Ta3VW (space group #12) by r2SCAN meta-GGA -> sizes of spin moments (with spin-orbit coupling, V) 1.38 μB
Cs3NaU2Te6 (space group #12) by r2SCAN+rVV10 -> sizes of spin moments (with spin-orbit coupling, U) 2.08 μB, net spin moment (with spin-orbit coupling) 3.83 μB per formula unit
TlAgMoCl6 (space group P21) by r2SCAN+U+rVV10 -> sizes of spin moments (with spin-orbit coupling, Ag) 0.29 μB, sizes of spin moments (with spin-orbit coupling, Mo) 1.97 μB, net spin moment (with spin-orbit coupling) 2.00 μB per formula unit
Ca3Pa2PuAs6 (space group C2/m) by r2SCAN+rVV10 -> sizes of spin moments (with spin-orbit coupling, Pa) 0.27 μB, sizes of spin moments (with spin-orbit coupling, Pu) 4.61 μB, net spin moment (with spin-orbit coupling) 5.59 μB per formula unit
MnPd4Au4 (space group I4/mmm) by r2SCAN meta-GGA -> sizes of spin moments (with spin-orbit coupling, Mn) 4.29 μB, net spin moment (with spin-orbit coupling) 4.89 μB per formula unit
Tl3USn2S6 (space group #12) by r2SCAN+rVV10 -> sizes of spin moments (with spin-orbit coupling, U) 1.12 μB
RbSr2OsO5 (space group #71) by r2SCAN meta-GGA -> sizes of spin moments (with spin-orbit coupling, Os) 1.18 μB
Rb4PaNp3S8 (space group #166) by r2SCAN+rVV10 -> sizes of spin moments (with spin-orbit coupling, Pa) 1.04 μB, sizes of spin moments (with spin-orbit coupling, Np) 3.54 μB, net spin moment (with spin-orbit coupling) 13.53 μB per formula unit
Fe2Pd5Pt5 (space group #12) by r2SCAN meta-GGA -> sizes of spin moments (with spin-orbit coupling, Fe) 3.53 μB, sizes of spin moments (with spin-orbit coupling, Pd) 0.29 μB, sizes of spin moments (with spin-orbit coupling, Pt) 0.35 μB, net spin moment (with spin-orbit coupling) 9.93 μB per formula unit
Y6MnBi2 (space group #189) by r2SCAN+rVV10 -> sizes of spin moments (with spin-orbit coupling, Y) 0.39 μB, sizes of spin moments (with spin-orbit coupling, Mn) 3.89 μB, net spin moment (with spin-orbit coupling) 1.33 μB per formula unit
Ba4TiRe2O12 (space group R-3m) by r2SCAN+U -> sizes of spin moments (with spin-orbit coupling, Ti) 0.20 μB, sizes of spin moments (with spin-orbit coupling, Re) 0.32 μB, net spin moment (with spin-orbit coupling) 1.85 μB per formula unit
TlCuCoCl6 (space group #1) by r2SCAN+U+rVV10 -> sizes of spin moments (with spin-orbit coupling, Cu) 0.55 μB, sizes of spin moments (with spin-orbit coupling, Co) 2.65 μB
Ni5PdPt6 (space group #71) by r2SCAN meta-GGA -> sizes of spin moments (with spin-orbit coupling, Ni) 0.94 μB, sizes of spin moments (with spin-orbit coupling, Pd) 0.21 μB, sizes of spin moments (with spin-orbit coupling, Pt) 0.36 μB, net spin moment (with spin-orbit coupling) 6.62 μB per formula unit
Mn2WAl (space group #225) by r2SCAN meta-GGA -> sizes of spin moments (with spin-orbit coupling, Mn) 3.23 μB, sizes of spin moments (with spin-orbit coupling, W) 0.92 μB, net spin moment (with spin-orbit coupling) 5.17 μB per formula unit
Li2NpTiS4 (space group #10) by r2SCAN meta-GGA -> sizes of spin moments (with spin-orbit coupling, Np) 3.12 μB, sizes of spin moments (with spin-orbit coupling, Ti) 1.10 μB
Tl3U3VS8 (space group R-3m) by r2SCAN+rVV10 -> sizes of spin moments (with spin-orbit coupling, U) 2.02 μB, sizes of spin moments (with spin-orbit coupling, V) 2.31 μB, net spin moment (with spin-orbit coupling) 9.63 μB per formula unit
PuCuIn5 (space group P4/mmm) by r2SCAN meta-GGA -> sizes of spin moments (with spin-orbit coupling, Pu) 5.08 μB
PbGa2UI8 (space group #10) by r2SCAN+U -> sizes of spin moments (with spin-orbit coupling, U) 2.01 μB
Hf2CrCo3 (space group #166) by r2SCAN meta-GGA -> sizes of spin moments (with spin-orbit coupling, Hf) 0.30 μB, sizes of spin moments (with spin-orbit coupling, Cr) 2.18 μB, sizes of spin moments (with spin-orbit coupling, Co) 1.38 μB, net spin moment (with spin-orbit coupling) 5.12 μB per formula unit
Cs4Pa3Ge4O17 (space group #12) by r2SCAN meta-GGA -> sizes of spin moments (with spin-orbit coupling, Pa) 0.21 μB, net spin moment (with spin-orbit coupling) 0.82 μB per formula unit
FeNiIr (space group #44) by r2SCAN meta-GGA -> sizes of spin moments (with spin-orbit coupling, Fe) 3.01 μB
CoPt2Ge4 (space group #12) by r2SCAN meta-GGA -> sizes of spin moments (with spin-orbit coupling, Co) 0.88 μB
CuU2Si2O10(OH)2·6H2O (space group #2) by r2SCAN+U -> sizes of spin moments (with spin-orbit coupling, Cu) 0.76 μB, net spin moment (with spin-orbit coupling) 1.00 μB per formula unit
HfNbZn4 (space group F-43m) by r2SCAN meta-GGA -> sizes of spin moments (with spin-orbit coupling, Hf) 0.27 μB, sizes of spin moments (with spin-orbit coupling, Nb) 0.84 μB
NaBiMoReO8 (space group #82) by r2SCAN+U -> sizes of spin moments (with spin-orbit coupling, Re) 0.25 μB
PdHfF6 (space group #225) by r2SCAN meta-GGA -> sizes of spin moments (with spin-orbit coupling, Pd) 1.47 μB
Bi2ZnNiO6 (space group #14) by r2SCAN+U -> sizes of spin moments (with spin-orbit coupling, Ni) 1.66 μB
Rb2CrI4 (space group #139) by r2SCAN+U+rVV10 -> sizes of spin moments (with spin-orbit coupling, Cr) 3.83 μB, net spin moment (with spin-orbit coupling) 4.01 μB per formula unit
CsTlMoCl6 (space group #149) by r2SCAN+U+rVV10 -> sizes of spin moments (with spin-orbit coupling, Mo) 1.49 μB
CsTiPo2 (space group C2/c) by r2SCAN+rVV10 -> sizes of spin moments (with spin-orbit coupling, Ti) 1.00 μB
HfMnSi (space group #62) by r2SCAN meta-GGA -> sizes of spin moments (with spin-orbit coupling, Mn) 3.05 μB
TlIn2NpI6 (space group #146) by r2SCAN+U -> sizes of spin moments (with spin-orbit coupling, Np) 3.74 μB, net spin moment (with spin-orbit coupling) 3.89 μB per formula unit